Computed values

| crystal | case | functional | remark | result |
|---|---|---|---|---|
| pristine Cu(111) | reaction Zr(NMe2)4 → Zr(NMe2)3* + NMe2* (Zr(NMe2)4 = tetrakis(dimethylamido)zirconium) at a full inhibitor layer of butanethiol (bound by BuSH → C4H9S* + ½ H2; 6.1 per nm²), less one molecule per cell,, supercell area of 1.48 nm² | r²SCAN+rVV10 | a surface atom is drawn up, over an unknown barrier; an unconfirmed saddle | Bader charge of the reacting Cu atom at the transition state 0.54 e; Bader charge of the reacting Zr atom at the transition state 2.22 e; Bader charge of the reacting N atom at the transition state -1.15 e |
| Cu$_2$O(100) with 5.6 bridging OH/nm² (model of native copper oxide) | reaction [C2H3O2]* + MoCl5 → Cl* + [C2H3O2]MoCl4* at a full inhibitor layer of acetic acid (bound by AcOH + OH* → C2H3O2* + H2O; 5.6 per nm²), supercell area of 1.43 nm² | r²SCAN+rVV10 | its electronic state is in doubt | Bader charge of the reacting Cu atom at the transition state 0.68 e; Bader charge of the reacting O atom at the transition state -1.26 e; Bader charge of the reacting Mo atom at the transition state 1.95 e; Bader charge of the reacting Cl atom at the transition state -0.61 e |